Computed values

crystal	case	theory	remark	O 1s binding energy shift in the initial-state approximation, relative to the O mean in the pristine film [eV]	initial-state O 1s core-level binding energy shift relative to the same atom in the defect-free structure [eV]
amorphous InGaZnO4 of low density (4.75 g/cm³)	O atom (bonded to 2 In and 1 Ga; 3.28 Å from the defect) at an O vacancy (charge +2; the missing O was bonded to 2 In and 1 Zn; nearest metals Zn at 2.4 Å, Zn at 2.8 Å, In at 2.9 Å, Ga at 3.9 Å and Zn at 4.0 Å)	r2SCAN	not checked against measurements; a learned potential made the glass; includes a lasting rearrangement of the glass; without the cell's charged background, about 0.2 eV higher per unit of positive charge; with the core hole its sign may differ	0.92	0.47